Compound; Symmetry; Theory; Remark; Magnetic moment per atom [μB per atom]; lab value
rhombohedral TiCl3; R32; PBE; -; 0.00; -
orthorhombic CoOF; Pnma; r2SCAN+U; -; 0.00; -
tetragonal CdBeTe2; I-42d; r²SCAN; -; 0.00; -
monoclinic RbBe2CN3; C2; r2SCAN+rVV10; -; 0.00; -
rhombohedral Tl2Te; R-3m; r2SCAN+rVV10; -; 0.00; -
Sr2BiI; R-3m; r²SCAN; -; 0.00; -
cubic Laves phase HfFe2; -; PBE; -; 1.07; saturation moment per atom = 0.973 μB (MgCu2 type)
tetragonal SrNi2F6; I-42m; r2SCAN+U; -; 0.00; -
monoclinic Ag2PS3; C2/m; r2SCAN+D4; -; 0.00; -
TiWCl6; C2; r2SCAN+U; -; 0.00; -
triclinic MnCrO3; P-1; r²SCAN; -; 0.00; -
hexagonal Fe3Pd; P63/mmc; r²SCAN; -; 2.33; -
UO2(SeO3); P21/m; r2SCAN+rVV10; -; 0.00; -
orthorhombic Eu2SiO4; Fddd; r²SCAN; -; 2.00; Eu2SiO4 (orthorhombic, Pnma): saturation moment per atom = 1.86 μB (single crystal, 0 K)
orthorhombic CrP2; Pnnm; r2SCAN+rVV10; -; 0.00; -
tetragonal Y12Ni2Sn3; I4/mmm; r²SCAN; -; 0.00; -
Ni12Zn2P7; P-6; r²SCAN; -; 0.00; -
BaCo2Ga9; P6/mmm; r²SCAN; -; 0.00; -
hexagonal TmOs3B2; P6/mmm; PBE; 4f moments left out; 0.00; -
C5H6OS2; P21; r2SCAN+D4; -; 0.00; -
Bi4SnTe7; P3m1; r2SCAN+rVV10; -; 0.00; -
EuZr4S5; P63/mmc; r²SCAN; the magnetic order is undecided; 0.70; -
rhombohedral CdIn4P4Se; R3m; HSEsol; -; 0.00; -
triclinic MnReO4; P-1; r2SCAN+U; -; 0.00; -
hexagonal EuHgPb; P63mc; r²SCAN; -; 0.00; -
trigonal Mn3Fe2SiO8; P3m1; r2SCAN+U; -; 0.36; -
Mg3FeO4(OH); P-3m1; r2SCAN+rVV10; -; 0.00; -
NaMnH3; P4/mmm; r2SCANh; -; 0.00; -
triclinic Al3B2P5O20; P1; r²SCAN; -; 0.00; -
hexagonal Ti2Cd3C; P63/mmc; r²SCAN; -; 0.00; -
Cs2NdBiO5; Imma; r²SCAN; "4f moments left out; the magnetic order is undecided"; 0.09; -
Nb2C3; R-3m; r²SCAN; -; 0.00; -